With PET-OMat-S (machine-learned potential), we obtain for RhAl (space group P6_3/mmc, hexagonal) an elastic tensor component C44 of 61.00 GPa, a νH of 0.321, a polycrystalline P-wave velocity of 5.738 km/s, a S-wave velocity of the polycrystalline material of 2.945 km/s and a θD from the mean sound velocity of 405.3 K. Calculations on LuHgSn (space group F-43m, cubic) with DFT-PBEsol yield an elastic tensor component C44 of 1.50 GPa, a νH of 0.483, a polycrystalline P-wave velocity of 2.522 km/s, a S-wave velocity of the polycrystalline material of 0.451 km/s and a θD from the mean sound velocity of 51.84 K.